First-principles data

formula, space group, system, method, remark, result
monoclinic TiTa4Mo, "C2/m, monoclinic", "uniaxial strain ∥ [100]: +1.5%, transverse dimensions constant", EAM (force field), without LO-TO splitting, highest-frequency Γ mode without LO–TO splitting 232 cm-1
tetragonal CuGaBr4, "I-4, tetragonal", -, SCAN0, -, calculated VBM–CBM gap 4.31 eV
InAl5As3P3, P3m1, -3% biaxial strain in the (0001) plane, DFT-HSE06, -, ε⊥ (normal to the (0001) plane) 1.617 %
monoclinic Mo3CuAl2, "P2/m, monoclinic", -, DFT-r2SCAN, -, mean bond length between the Mo site and its 12 nearest neighbours 2.753 Å
Ti3AuRh2, P4/mmm, -, DFT-HSE06, doubtful, ΔEf -0.77 eV per atom
trigonal MgIr2Sn2, "P-3m1, trigonal", (11-20) plane strained biaxially by -0.75%, DFT-HSE06, -, V/N 18.5 Å3/atom
hexagonal ZrGa2, "P6/mmm, hexagonal", -, DFT-r2SCAN, without LO-TO splitting, highest-frequency Γ mode without LO–TO splitting 302 cm-1
hexagonal ZrCuSn, "P63mc, hexagonal", (0001) plane strained biaxially by +1%, DFT-PBEsol, -, V/N 18.5 Å3/atom
tetragonal TaPd2In, "P4/mmm, tetragonal", -, WC, -, ΔEf -0.38 eV per atom
trigonal CuAuAgIn2, "P3m1, trigonal", -, DFT-PBEsol, -, lowest zone-center optical phonon frequency (negative if imaginary) 53.18 cm-1
monoclinic ordered In0.25Ga0.5Al0.25As0.5P0.5, "P2, monoclinic", -, vdW-DF3-opt1, -, V/N 22.9 Å3/atom
hexagonal Cu3O, "P6322, hexagonal", -, DFT-HSE06, -, DOS within ~0.2 eV of EF 0.096 states/eV per atom